* bare Cu(111) surface, reaction EtSH → SH* + C2H5* (EtSH = ethanethiol), simulation cell cross-section 0.88 nm²: RPBE//r2SCAN+rVV10 (remark: r2SCAN+rVV10 missed its lab check on barriers) E_TS − E_IS, with the adsorbed state as initial state (IS) 1.06 eV, energy of the transition state with respect to the separated reactants 1.14 eV
* rhombohedral LaAlO3 in R-3c, Sb on La's site, with the pure elements as reservoirs: HSE06 (remark: a hybrid suits this metal reservoir poorly; not checked against measurements) formation energy (E_F = E_g/2) 7.47 eV, favored charge state for the Fermi level at the gap center 0.00 e, defect formation energy ΔH_D,q (q = +2, E_F = E_V) 4.55 eV, defect formation energy ΔH_D,q (q = 0, E_F = E_V) 7.47 eV
* amorphous TiO2 with 4.1 OH per nm², HfCl4 adsorbed, 1.46 nm² cell: transition-state theory on rev-vdW-DF2//r2SCAN+rVV10 (remark: not checked against measurements; one patch of a glass that a learned potential made) Arrhenius E_a for molecular desorption at 250 °C 1.61 eV, base-10 logarithm of the rate constant for desorption of the intact molecule in s⁻¹ at 150 °C -1.6, base-10 logarithm of the rate constant for desorption of the intact molecule in s⁻¹ at 250 °C 2.1, base-10 logarithm of the rate constant for desorption of the intact molecule in s⁻¹ at 350 °C 4.6, base-10 logarithm of the rate constant for desorption of the intact molecule in s⁻¹ at 450 °C 6.4
* bare Ru(0001) surface, reaction Hf(NMe2)4 → Hf(NMe2)3* + NMe2* (Hf(NMe2)4 = tetrakis(dimethylamido)hafnium) at a full inhibitor layer of iodoethane (bound by EtI → C2H4* + I* + ½ H2; 2.5 per nm²), less one molecule per cell,, 1.57 nm² slab cell, gas phase at 10 Pa: transition-state theory on rev-vdW-DF2//r2SCAN+rVV10 (remark: not checked against measurements; the inhibitors move aside, over an unknown barrier; with estimated vibrations) log10 of the forward rate constant from the adsorbed state (s⁻¹) at 250 °C 8.3
* polar orthorhombic HfO₂ (space group 29) with cation-site Ca at 3.12% and compensating O vacancies on 1.56% of the O sublattice, (001) film, ε_xx = ε_yy = -1%, single SQS cell (Hf₃₁CaO₆₃), lowest unconstrained switching pathway found, 32 f.u. switched: r2SCAN+rVV10 volume per cation site at the transition state 32.97 Å³, computed band-gap energy (at the transition state) 4.2 eV
* bare Pt(111), one impact of a neutral 6.8 eV Xe atom, incident at 30° from the normal, on a line that passes 0.68 Å from Pt at the top and 1.95 Å from Pt at the top, slab at 0 K, depths below the host's highest atom, negative above it: r2SCAN molecular dynamics (remark: one trajectory, not a mean) potential energy gain after 1.3 fs -0.07 eV, potential energy gain after 24 fs -0.11 eV, potential energy gain after 44.4 fs -0.06 eV, potential energy gain after 65 fs 0.33 eV, potential energy gain after 87.3 fs 2.69 eV, potential energy gain after 98 fs 4.12 eV
* the gas-phase reaction SnCl(OH)3 → SnCl(OH)2 + OH: PBE0-D3(BJ) reactant Sn-O distance to the leaving group 1.942 angstrom, total Wiberg-Mayer bond order to the dissociating ligand 0.75, k_rel (relaxed force constant) of the bond undergoing dissociation 341 N/m, Bader fragment charge of the leaving ligand before dissociation -0.61 e, electronic dissociation energy to frozen fragments 367 kJ/mol
* SiH(a) → H(a) + Si(a) on the Mo₃Si(110) surface terminated by Si: optB88-vdW//rev-vdW-DF2 (remark: not checked against measurements) reaction energy with each species adsorbed separately 0.14 eV
* AlTa₂C in P6₃/mmc, hexagonal: optB86b-vdW on r2SCAN geometries formation energy (against diamond) -0.6 eV per atom
* fluorinated α-Al₂O₃(0001) with 10.2 F/nm², reaction Al* + 3 F* + 3 HBr(g) → Al vacancy + AlBr3(g) + 3 HF(g) at a top Al atom (originally bonded to 3 F and 3 O), after surface restructuring, in a cell of 1.37 nm²: RPBE//r2SCAN+rVV10 (remark: r2SCAN+rVV10 missed its lab check on which materials etch; the starting site has a lower form; the surface has many rebuilt forms, and lower ones may exist) overall reaction energy, normalised to the number of atoms removed 3.44 eV
* non-crystalline SiO₂ with 4.1 surface OH per nm², reaction OH* + MeSO3H → O3SMe* + H2O (surface group's replacement), periodic surface cell, 1.45 nm²: transition-state theory on rev-vdW-DF2//r2SCAN+rVV10 (remark: not checked against measurements; one patch of a glass that a learned potential made) log10 of the reaction rate per free site in s⁻¹ from the gas at 1 Torr and 200 °C 0.4, log10 of the reaction rate per free site in s⁻¹ from the gas at 1 Torr and 300 °C 0.1, log10 of the reaction rate per free site in s⁻¹ from the gas at 1 Torr and 400 °C -0.1, common logarithm of the rate constant in s⁻¹ for the adsorbed reactant to cross the barrier at 100 °C -0.3, common logarithm of the rate constant in s⁻¹ for the adsorbed reactant to cross the barrier at 200 °C 2.0, common logarithm of the rate constant in s⁻¹ for the adsorbed reactant to cross the barrier at 300 °C 3.6
* As DB (AsGaIn back-bonded) near Al₂O₃/In₀.₅Ga₀.₅As(001) with As termination, 1.3 Å into the In0.5Ga0.5As from interface 1, the upper As-terminated (001) face of In0.5Ga0.5As against Al2O3, total charge 0, reaction: As• + H2O → As-OH + H: r2SCAN (remark: one path at one site in one model; the released atom ends up bonded, not free; an end point may not be fully relaxed; more than one step, with one saddle converged; not checked against measurements) E_a,rev 0.34 eV
* amorphous In-Ga-Zn-O (In:Ga:Zn = 1:4:1), O atom (neighbours Ga at 1.82 Å (which has 4 O), Ga at 1.85 Å (4 O), Zn at 2.05 Å (5 O); 2.32 Å from the defect) at interstitial H (charge 0; as H on metal; nearest metals Zn at 1.7 Å, Ga at 2.1 Å, Ga at 2.6 Å, Ga at 2.7 Å and Ga at 3.1 Å): LAK on r2SCAN geometries (remark: a learned potential made the glass; this form is never the stable one in HSE06) ¹⁷O isotropic hyperfine coupling constant -44.3 MHz, principal ¹⁷O HFCC (smallest in magnitude) -28.3 MHz, ¹⁷O HFC tensor principal value of intermediate magnitude -28.6 MHz, principal ¹⁷O hyperfine coupling constant of largest magnitude -76.1 MHz
* HfO₂/SiO₂ on a (001)-oriented silicon substrate, O atom (bonded to 2 Si at 1.63 to 1.64 Å with an angle of 136°; 2.5 Å from the defect's centre; 0.6 Å into the amorphous SiO2 from the Si/SiO2 interface at the channel's upper face) at interstitial H (charge +1; 1.3 Å into the amorphous SiO2 from the Si/SiO2 interface at the channel's upper face) in a stack: PBEsol ΔSCF on HSE06 geometries (remark: atoms' shifts narrowly missed their lab check; one small model of the interface; not converged with the cell's size) O 1s XPS peak shift on the binding-energy scale, measured from the mean position inside the defect-free amorphous SiO₂ covering the top of the channel -0.55 eV, initial-state part of the O 1s shift (relative to the mean line inside the amorphous SiO2 on the channel's upper face without the defect) 0.25 eV
* the reaction Ti(N(CH3)2)2* → Ti(N(CH3)2)* + N(CH3)2* on Si-terminated TiSi(210) (axes b < c < a): harmonic transition-state theory on RPBE//rev-vdW-DF2 (remark: the saddle has no imaginary mode on a rigid slab) lg(k_fwd/s⁻¹) at 200 °C 3.1, lg(k_fwd/s⁻¹) at 300 °C 5.0, lg(k_fwd/s⁻¹) at 400 °C 6.4, log10 of the backward rate constant in site⁻¹ s⁻¹ at 300 °C and unit coverages 13.1
* H-terminated Si(110) (apart from the reaction site), band of the Si-H stretch of SiH bonded to three Si (one mode per cell) at the reacting site after the step GeH3* → GeH* + H2(g) (at two bonded surface atoms (Si-GeH3 and Si-H)), supercell cross-section 1.3 nm²: PBEsol (remark: the product may have lower forms) average length of the stretching bonds 1.504 angstrom
* aluminum arsenide, N interstitial (Nᵢ), most stable configuration on the diffusion path: HSE06 (remark: not checked against measurements) lowest diagonal component of the elastic dipole tensor in its principal axes, for charge state -1 and a Fermi level at the valence band edge (positive if it swells the crystal) 0.8 eV, middle of the three eigenvalues of the elastic dipole P, charge state q = -1, Fermi level pinned at the VBM, P > 0 for expansion 3.8 eV, largest principal value of the elastic dipole tensor in charge state -1 with the Fermi level at the VBM (positive for lattice expansion) 8.4 eV
* wurtzite AlN co-doped with Ca (8.33% of cation sites) and Si (8.33% of cation sites), (0001) film, equibiaxial strain -1%, one SQS realization, cell contents Al₄₀Ca₄Si₄N₄₈: PBEsol (remark: the same calculation in r2SCAN+rVV10 missed its lab check) basal-plane high-frequency permittivity ε_∞,11, 3 ∥ c 4.71, out-of-plane optical dielectric constant (parallel to c) 4.94
* ferroelectric orthorhombic (Pca2_1) HfO₂(001) sandwiched between short-circuited Si-terminated NiSi₂(001) electrodes, film thickness 8 cation planes, fluorite-structured NiSi₂ strained in-plane to match the film, atomically sharp interfaces, single-domain state, P measured from cubic fluorite: LDA on r2SCAN+rVV10 geometries (remark: not checked against measurements; the electrode is strained by up to 6.7%; an electrode reconstructed) electric field across the film thickness (negative when opposing the polarisation) -0.8 MV/cm
* a-InGaZnO₄ model prepared by cooling at 270 K/ps, Zn atom (bonded to 4 O; 3.50 Å from the defect) at an O vacancy holding one H (charge +1; as H on metal; the missing O was bonded to 2 In and 1 Zn; nearest metals Zn at 1.9 Å, In at 2.1 Å, In at 2.3 Å, Ga at 3.2 Å and Ga at 3.3 Å): r2SCAN (remark: not checked against measurements; a learned potential made the glass; without the cell's charged background, about 0.2 eV higher per unit of positive charge; with the core hole its sign may differ) initial-state Zn 1s core-level shift (CLS) from the mean Zn binding energy in the defect-free film 0.12 eV, ΔE_B(Zn 1s, initial state) with respect to the same site in the defect-free cell 0.31 eV
* hydroxylated monoclinic ZrO₂ (1̄11) surface with a bridging OH density of 4.5 nm⁻², reaction Ru(tmm)(CO)3 → Ru(tmm)(CO)2* + CO (Ru(tmm)(CO)3 = tricarbonyl(trimethylenemethane)ruthenium) at a full inhibitor layer of 3-hexyne (bound by hexyne + H* → C6H11*; 3.0 per nm²), less one molecule per cell,, simulation cell cross-section 1.33 nm²: HSE06-D3(BJ)//r2SCAN+rVV10 (remark: not checked against measurements; an unconfirmed saddle; the reference layer relaxed to a lower form) energy of the transition state with respect to the separated reactants 1.47 eV, E_TS − E_IS, with the adsorbed state as initial state (IS) 2.05 eV, inhibitor-induced shift in transition-state energy (inhibited minus uninhibited surface, each at its best site) 0.76 eV
* silicon nitride, primary N recoil, β-Si₃N₄, site on a C_3 axis, CN = 3 (Si), 182-atom cell, T = 0 K, E_recoil = 17.2 eV, initial velocity ≈3° off [0001], 87° from a PKA→neighbor bond, impact parameter b = 0.1 Å to N at 2.9 Å along the path, one MD run: r2SCAN (remark: not checked against measurements) trajectory's peak potential energy above that of the defect-free crystal 15.13 eV
* gas-phase reaction BHBr2 → BBr + HBr: CCSD(T)//ωB97M-V (remark: the same calculation in ωB97M-V missed its lab check on main-group barriers; the saddle lies below the separated products) enthalpy barrier at 298 K for one step 327.9 kJ/mol
* a free-standing (011) film of 5 cation layers cut from polar orthorhombic (Pca21) Hf0.5Zr0.5O2, polar axis c, Hf and Zr in alternate planes, bare: r2SCAN+rVV10 (remark: not checked against measurements; it may have no barrier to the lower form; only metastable) eff. coordination no., cation layer 1 from the positive-polarization side 5.3, eff. coordination no., cation layer 2 from the positive-polarization side 6.7, eff. coordination no., cation layer 3 from the positive-polarization side 6.4, eff. coordination no., cation layer 4 from the positive-polarization side 6.4, eff. coordination no., cation layer 5 from the positive-polarization side 5.2
* gas-phase dissociative electron attachment e⁻ + SnEt2 → SnEt⁻ + C2H5: r2SCAN-D4//ωB97X-D3(BJ) (remark: not checked against measurements) minimum energy thermochemically required for the reaction at 0 K 0.83 eV
* interstitial Mn in amorphous SiO₂, q = 0, cell-to-cell mean: HSE06 on r2SCAN geometries (remark: not checked against measurements; a learned potential made the glass) barrier to diffuse 10 Å from its lowest-energy site 2.07 eV
* Sb-doped Si₃Ge (P-4m2, 1.5×10²¹ cm⁻³, 12.5% of Ge sites substituted), chemically ordered alloy, periodic neutral impurities, r2SCAN lattice of the undoped host, spin-orbit coupling neglected: TASK on r2SCAN geometries (remark: not checked against measurements; the sampled k-points may miss some valleys) Fermi energy measured from the bottom of the conduction band 0.710 eV
* baddeleyite-type hafnium oxide, Pb atom occupying a Hf lattice site (Pb_Hf), spin magnetic moments of 1 and 0 μB in charge states +1 and 0, respectively: HISS (remark: the host also self-traps holes; such values missed their lab check) vertical optical ionization energy, hole to the valence band, initial charge state +1 2.13 eV
* LuRhSn in P-62m, r2SCAN structure: HSE06 + Boltzmann transport with a constant mean free path (remark: the same calculation in r2SCAN missed its lab check) ordinary low-field Hall coefficient R_H for B ∥ a at 295 K (negative for electrons) 1.48 ×10⁻¹⁰ m³/C, low-field ordinary Hall coeff. (295 K, B ∥ c, n-type negative) 9.42 ×10⁻¹⁰ m³/C, direction-averaged ordinary low-field Hall coefficient R_H at 295 K (negative for electrons) 4.13 ×10⁻¹⁰ m³/C
* aqueous reaction with reactants SiF(NHSiH₃)₃ and NH₃ and products SiH₃(NH₂) and SiF(NH₂)(NHSiH₃)₂, purely implicit solvation in pure water, undissociated molecules at 1 M: r2SCAN-D4/SMD//B3LYP-D4 (remark: checked against only a few measurements) Gibbs free energy change for the reaction at 25 °C 7.9 kJ/mol
* monolayer MoS2, removal of one surface atom as S(g), 1.40 nm² cell: RPBE//r2SCAN+rVV10 (remark: not checked against measurements; an upper bound) E_removal (easiest site found, any ligands from the surface) 5.17 eV
* porous organosilicate glass (SiCOH) with two methyl groups to three Si (modelled as Si27C18O45H54), one HF molecule: transition-state theory on rev-vdW-DF2 on r2SCAN+rVV10 geometries (remark: not checked against measurements; the glass is a bond-switching model; uncertain by an order of magnitude or more; a real film may be far more permeable; in some cells the top is approximate, as no saddle converged, or a lower path may be missing, or one of the path's saddles is unconfirmed, so the barrier may be too low) log10 permeability in mol/(m s Pa) at 200 °C (dilute-gas limit, median of 5 cells) -11.9, log10 permeability in mol/(m s Pa) at 400 °C (dilute-gas limit, median of 5 cells) -12.2